Task: estimate the PBEsol result for FrInS$_2$ [No. 15].
Answer: static dielectric constant 9.5

Task: estimate the PBEsol+SOC result for Ca2CoO3 [P-3m1].
Answer: density of states within about 0.2 eV of the Fermi level 0.756 states/eV per atom, largest spin moment on one atom 2.536 μB and largest orbital moment on one atom, in size 0.246 μB